The (010) face of C1 Ge1 O2 Pt2 in Pc (10.8-Å-thick slab) was studied in DFT (PBE), where its ionization potential (IP) equals 6.2 eV.

Within HSE06 hybrid DFT, a sheet of Bi1 Ge1 Sb1 Te4 in R3m (2 ML) (remark: doubtful) is found to have a conduction band minimum below the vacuum level of 4.1 eV.

Within WC, a sheet of lead monoselenide in Cmcm (2 ML) is found to have an ionization potential (IP) of 4.5 eV.

A neutral Ga antisite on the Hf site (13-fold site) in Fe1 Ga2 Hf6 in P-62m (supercell size: 27 atoms, reference: pure elements) was studied in r2SCAN meta-GGA (remark: doubtful: it includes the strain energy of another functional's geometry), where its energy of formation equals 0.6 eV.